{"formula": "trigonal V2N", "sg": "P-31m, #162", "case": "Zn_i migration", "xc": "PBEsol on r2SCAN geometries", "remark": "not checked against measurements", "in-plane migration barrier, (001) plane [eV]": 1.20, "migration barrier in all three dimensions [eV]": 2.49, "transition-state solution energy of Zn, highest saddle, vs. elemental bulk Zn [eV]": 6.51}
{"formula": "TeO2 (amorphous)", "case": "reaction Te-O + H2O → Te-OH + H-O of one molecule with one Te-O bond, in the pre-reactive complex for attack at Te in 4-fold O coordination, at a typical 1.86 Å bond to a leaving O that links 2 Te at an angle of 156°", "xc": "r2SCAN+rVV10", "remark": "a learned potential made the glass", "Te···O separation of the attacked centre and the leaving atom [Å]": 1.87, "d(Te–O) between the attacked atom and the O from the molecule [Å]": 3.66, "O–H distance (O from the molecule, H the transferred atom) [Å]": 0.99, "O(leaving)–H(transferred) distance [Å]": 1.68}
{"formula": "clean Mo(110) + 1.2 N/nm²", "case": "recoil ejection of Mo from the surface, 0 K, 0.84 nm² cell, Mo kicked outward along the normal, 10 Mo-Mo and 1 Mo-N bonds to the surface, 1.10 Å below the topmost atom", "xc": "r2SCAN molecular dynamics", "remark": "this method missed its lab check on differences between elements' cohesive energies; it passes close to another atom; from the kinematics of one elastic head-on hit from behind, so not a sputtering threshold", "minimum He projectile energy E_min for the threshold recoil [eV]": 61.1, "minimum Ne projectile energy E_min for the threshold recoil [eV]": 16.4, "minimum Ar projectile energy E_min for the threshold recoil [eV]": 11.3, "minimum Kr projectile energy E_min for the threshold recoil [eV]": 9.43, "minimum Xe projectile energy E_min for the threshold recoil [eV]": 9.62, "threshold incident electron energy Eth for knock-on ejection [keV]": 314}
{"formula": "amorphous indium gallium zinc oxide with an atomic ratio of In:Ga:Zn = 2:1:1", "case": "O atom (bonded to 1 In, 2 Ga and 1 Zn; 3.44 Å from the defect) at an O vacancy with one H 3.1 Å away (charge -1; as H on metal; the missing O was bonded to 1 Ga and 2 Zn; the metals nearest to the vacant site are Zn at 1.6 Å, Ga at 1.6 Å, Zn at 2.2 Å, Zn at 2.6 Å and In at 3.3 Å)", "xc": "r²SCAN", "remark": "such values missed their lab check; a learned potential made the glass; the structure isn't a minimum in HSE06; it may ionize in a larger cell; metals trap two of the electrons, and in HSE06 such forms are almost never as stable as charge +1; the sign means little, as η is near 1", "¹⁷O quadrupolar coupling constant C_Q [MHz]": 3.73, "ηQ": 0.93}